{"formula": "NbMn2Te4", "sg": "C2/m", "xc": "GGA-PBEsol", "formation energy from the elements [eV/atom]": -0.19}
{"formula": "MoNb3C4", "sg": "R-3m", "xc": "BEEF-vdW", "formation energy from the elements [eV/atom]": -0.42}
{"formula": "VTiTaC3", "sg": "Imm2", "xc": "GGA-PBEsol", "formation energy from the elements [eV/atom]": -0.71}
{"formula": "Heusler Rh2MnSi", "xc": "OFR2", "formation energy from the elements [eV/atom]": -0.59}
{"formula": "Mn2FeSi", "sg": "P4/mmm", "xc": "MACE-MPA-0 (machine-learned potential)", "formation energy from the elements [eV/atom]": -0.26}
{"formula": "Pt2InYO7", "sg": "Imma", "xc": "r²SCAN+rVV10", "formation energy from the elements [eV/atom]": -1.82}
{"formula": "Ru5Ti3", "sg": "Cmmm", "xc": "GGA-PBEsol", "formation energy from the elements [eV/atom]": -0.41}
{"formula": "V2Si5C7", "sg": "R3m", "xc": "GGA-PBEsol", "formation energy from the elements [eV/atom]": -0.05}